First-principles data

Formula & Space group & Case & Method & Computed energy gap [eV] \\
\hline
In7NAs6 & R3m & on the lattice of In7NP6 & HSE & 0.0 \\
InGa3TeSeS2 & Cm, #8 & - & SCAN & 0.9 \\
ZrHf2SSe5 & P3m1, #156 & - & rVV10 & 0.4 \\
KRbCdSnCl6 & R3, #146 & - & HSE & 3.1 \\